Calculated properties

Compound	Case	Method	Remark	Result
H at a subsurface interstitial site of Mo(100)	H coverage 15.1 atoms/nm² (12 per cell), most weakly bound atom at its most stable site 2.15–4.3 Å below the surface, the rest staying adsorbed	rev-vdW-DF2	-	height of H above the clean surface's top atoms -4.60 Å; distance from H to the nearest Mo 1.83 Å; distance from H to the nearest other H of the layer 5.78 Å; Bader charge of H -0.48 e
transition-state structure for H diffusing into the Cu(100) slab	15.4×10¹⁴ H atoms/cm² adlayer (9 per cell), weakest-bound atom, others on the surface, between most stable sites at ≤ 2.15 Å and 2.15–4.3 Å depth	rev-vdW-DF2	the saddle leads to a state with another adatom moved	height of H above the clean surface's top atoms -2.93 Å; distance from H to the nearest Cu 1.61 Å; distance from H to the nearest other H of the layer 4.25 Å; Bader charge of H -0.22 e
substitutional H at a top-layer Si site of the Si-terminated TaSi₂(10-12) surface	H off-centre in the vacancy, vacancy formation energy included	rev-vdW-DF2	-	height of H above the clean surface's top atoms 0.15 Å; displacement of H from the lattice site 1.60 Å; distance from H to the nearest Ta 1.95 Å; Bader charge of H -0.51 e; largest displacement of a host atom 0.09 Å
hydrogen substituting for a single silicon atom 3.5 Å beneath the nickel-terminated (100) surface of delta-Ni₂Si	b < a < c, H sits off-centre in its vacancy, formation of the vacancy included	rev-vdW-DF2	-	height of H above the clean surface's top atoms -3.33 Å; displacement of H from the lattice site 1.00 Å; distance from H to the nearest Ni 1.73 Å; Bader charge of H -0.18 e; largest displacement of a host atom 0.56 Å
H in place of one Si atom 0.4 Å below the Si-terminated ZrSi2(021) surface	axes c < a < b, H sits at the side of the vacancy, whose formation is included	rev-vdW-DF2	-	height of H above the clean surface's top atoms -0.87 Å; displacement of H from the lattice site 1.17 Å; distance from H to the nearest Zr 2.11 Å; distance from H to the nearest Si 2.54 Å; Bader charge of H -0.50 e; largest displacement of a host atom 0.10 Å
atomic H on the Si-terminated hexagonal MoSi2(10-11) surface	H at its most stable site, 1.4 atoms/nm²	rev-vdW-DF2	-	height of H above the clean surface's top atoms 0.39 Å; distance from H to the nearest Si 1.63 Å; distance from H to the nearest Mo 2.01 Å; Bader charge of H -0.54 e
H in place of one Si atom 5.4 Å below the Si-terminated C49-TiSi2(021) surface	axes a < c < b, H sits at the side of the vacancy, whose formation is included	rev-vdW-DF2	the real surface would probably be partly covered by its own adatoms	height of H above the clean surface's top atoms -5.39 Å; displacement of H from the lattice site 1.16 Å; distance from H to the nearest Ti 2.00 Å; distance from H to the nearest Si 2.34 Å; Bader charge of H -0.46 e; largest displacement of a host atom 0.31 Å